According to PET-MAD-S 1.6 (machine-learned potential), NbSi2C3 in P3m1 has a compression modulus of 204 GPa.
At the PET-OMat-S (machine-learned potential) level, Ni2CoIn3 in Cmmm shows a compression modulus of 103 GPa.
At the PET-MAD-S 1.6 (machine-learned potential) level, Sc2AgSnN4 in P-6m2 shows a compression modulus of 153 GPa.
At the PBE+D3(BJ) level, ordered AlSe0.5S0.5 in R3m shows a compression modulus of 32 GPa.
According to PET-OMAD-S+D3(BJ) (machine-learned potential), ordered MoS0.25Se1.25Te0.5 in Pm has a compression modulus of 69 GPa.
According to optB88-vdW, gallium(III) antimonide in F-43m (same cell size and shape as InSb) has a compression modulus of 17 GPa. Measurements on unstrained GaSb (zincblende, F-43m) find a bulk modulus of 56.3 GPa.
At the SevenNet-0 (machine-learned potential) level, InSc2BN4 in Cm shows a compression modulus of 72 GPa.
At the PBE level, CaPbTe2 in P4/mmm shows a compression modulus of 38 GPa.
At the PET-OMat-S (machine-learned potential) level, ScAlAs2 in P4/mmm shows a compression modulus of 80 GPa.
At the PET-OMat-S (machine-learned potential) level, Cd5MgS2Se4 in P3m1 shows a compression modulus of 47 GPa.
According to PET-MAD-S 1.6 (machine-learned potential), Hf3MoN4 in Cmmm has a compression modulus of 245 GPa.
According to PBEsol, cubic barium titanium oxide in Pm-3m (relaxed at 4 GPa from Pm-3m) has a compression modulus of 198 GPa. Experiment gives BaTiO3 (cubic perovskite, Pm-3m) at ambient pressure a bulk modulus of 200 GPa.